Calculated properties

- Mg3InN3 [P4/mmm]: PBEsol C33 251.5 GPa, C44 41.54 GPa, polycrystalline Poisson's ratio ν (Hill average) 0.290, polycrystalline longitudinal sound velocity 6.336 km s⁻¹, polycrystalline shear wave velocity 3.446 km s⁻¹, Debye temperature derived from elastic moduli 493.7 K
- LaAuZnGa2 [I-4m2]: HSE06 C33 138.7 GPa, C44 56.47 GPa, polycrystalline Poisson's ratio ν (Hill average) 0.261, polycrystalline longitudinal sound velocity 4.157 km s⁻¹, polycrystalline shear wave velocity 2.364 km s⁻¹, Debye temperature derived from elastic moduli 286.5 K
- tetragonal CoPtSi2Sr2 [P-4m2]: PBEsol C33 28.85 GPa, C44 26.09 GPa, polycrystalline Poisson's ratio ν (Hill average) 0.174, polycrystalline longitudinal sound velocity 3.580 km s⁻¹, polycrystalline shear wave velocity 2.249 km s⁻¹, Debye temperature derived from elastic moduli 260.8 K
- tetragonal C4GePb5 [I-4]: PBEsol C33 119.9 GPa, C44 61.17 GPa, polycrystalline Poisson's ratio ν (Hill average) 0.253, polycrystalline longitudinal sound velocity 3.861 km s⁻¹, polycrystalline shear wave velocity 2.220 km s⁻¹, Debye temperature derived from elastic moduli 268.0 K
- Ni2PdSn [P63/mmc]: PBEsol C33 292.4 GPa, C44 30.92 GPa, polycrystalline Poisson's ratio ν (Hill average) 0.399, polycrystalline longitudinal sound velocity 4.662 km s⁻¹, polycrystalline shear wave velocity 1.909 km s⁻¹, Debye temperature derived from elastic moduli 265.8 K
- trigonal MgPd3Pt2 [P-3m1]: GAM C33 277.4 GPa, C44 34.96 GPa, polycrystalline Poisson's ratio ν (Hill average) 0.386, polycrystalline longitudinal sound velocity 3.723 km s⁻¹, polycrystalline shear wave velocity 1.602 km s⁻¹, Debye temperature derived from elastic moduli 213.0 K
- Ti4IrCu3 [P4mm]: PBEsol C33 202.4 GPa, C44 98.79 GPa, polycrystalline Poisson's ratio ν (Hill average) 0.328, polycrystalline longitudinal sound velocity 5.387 km s⁻¹, polycrystalline shear wave velocity 2.727 km s⁻¹, Debye temperature derived from elastic moduli 376.4 K
- tetragonal AuInY2 [P4/mmm]: PBEsol C33 104.6 GPa, C44 41.90 GPa, free-carrier plasma energy averaged over all directions 4.154 eV, unscreened plasma energy in the basal plane 3.881 eV, c-axis Drude plasma frequency 4.653 eV, ρ × λ (directional average) 15.93 10⁻¹⁶ Ω m²